Calculated properties

At the optB88-vdW//r2SCAN+rVV10 level, the reaction W(CO)6 → W(CO)5* + CO* on clean W(110) (surface cell area 1.13 nm²) (remark: not checked against measurements; other bonds change too) shows a reaction energy to the adsorbed products relative to the separated reactants (annealed surface) of -4.89 eV.